formula; space group; case; theory; result
Si₇C₃Ge₄; Cm, monoclinic; neutral Ge on the Si site (Ge_Si) (site 3 of 7), 42-atom cell, from the pure elements; PET-MAD-S 1.6 (machine-learned potential); E_f 0.33 eV
TiCoNi2Al2; -; (010) film, about 12 Å thick (on the ordered crystal's own axes), with Ge for the outermost Al; r2SCAN; density of states N(E) averaged over approximately E_F ± 0.2 eV 0.637 states/eV per atom